First-principles data

Co2YRbO5 (space group P4/mmm, tetragonal) by r2SCAN+U+rVV10 -> crystal density 5.57 g/cc
CoFeO4H (space group C2/m, monoclinic) by r2SCAN+rVV10 -> crystal density 5.33 g/cc, cohesive energy Ec 4.66 eV per atom, electronic density of states at the Fermi level N(EF) 0.18 per eV per atom
orthorhombic MoO3 by r2SCAN+D4 -> crystal density 4.76 g/cc, ΔE vs. competing phases 26 meV/atom [observed: density = 4.69 g/cm³ (298 K)]
AlLaF6 (space group Fm-3m, cubic) by r2SCAN -> crystal density 3.27 g/cc, ΔE vs. competing phases 88 meV/atom, cohesive energy Ec 5.70 eV per atom
LiGaP2S6 (space group P312) by r2SCAN+rVV10 -> crystal density 2.77 g/cc, ΔE vs. competing phases 34 meV/atom, cohesive energy Ec 3.63 eV per atom
BeAgBO3 (space group P21, monoclinic) by r2SCAN+rVV10 -> crystal density 4.70 g/cc, ΔE vs. competing phases 126 meV/atom, cohesive energy Ec 5.67 eV per atom
ScPbNaF6 (space group C2/c, monoclinic) by r2SCAN -> crystal density 5.06 g/cc, ΔE vs. competing phases 66 meV/atom, cohesive energy Ec 4.83 eV per atom
LiAl(PO4)(OH) (space group P-1) by r2SCAN+rVV10 -> crystal density 3.05 g/cc, ΔE vs. competing phases -27 meV/atom, cohesive energy Ec 5.43 eV per atom [observed: density = 3 g/cm³ (montebrasite, calculated from X-ray cell)]
CuCa2O2Br2 (space group I4/mmm, tetragonal) by PBE -> crystal density 3.80 g/cc, ΔE vs. competing phases 0 meV/atom, cohesive energy Ec 4.24 eV per atom, electronic density of states at the Fermi level N(EF) 0.12 per eV per atom
CdDy3C (space group Pm-3m, cubic) by r2SCAN+rVV10 -> crystal density 8.65 g/cc, electronic density of states at the Fermi level N(EF) 0.56 per eV per atom
CaFeON (space group C2) by r2SCAN -> crystal density 3.99 g/cc, cohesive energy Ec 5.02 eV per atom
NiCo4La (space group Cmmm, orthorhombic) by r2SCAN -> crystal density 8.17 g/cc, ΔE vs. competing phases 56 meV/atom, cohesive energy Ec 4.61 eV per atom, electronic density of states at the Fermi level N(EF) 0.73 per eV per atom
SnPt2La2 (space group P4/mbm, tetragonal) by PBE -> crystal density 10.44 g/cc, ΔE vs. competing phases 10 meV/atom, cohesive energy Ec 5.64 eV per atom, electronic density of states at the Fermi level N(EF) 0.50 per eV per atom
Ga7Te8I5 (space group Pm, monoclinic) by r2SCAN -> crystal density 3.43 g/cc, ΔE vs. competing phases 24 meV/atom, cohesive energy Ec 2.68 eV per atom
VOBr (space group R-3m) by r2SCAN+U -> crystal density 4.87 g/cc, ΔE vs. competing phases 55 meV/atom [observed: VOBr (Pmmn): density = 4.53 g/cm³ (X-ray density)]
Ba3Ti3O6(BO3)2 (space group P-62m) by r2SCAN -> crystal density 4.99 g/cc, ΔE vs. competing phases 14 meV/atom, cohesive energy Ec 6.55 eV per atom